DFT results

compound, space group, method, volume coefficient of the ¹⁹F magnetic shielding [ppm per %], largest ¹⁹F CSA span (Ω) [ppm]
BaLaF₅, "C2/c, No. 15", r²SCAN-L, 1.51, 296
MgPtF6, R-3, r²SCAN-L, 0.93, 203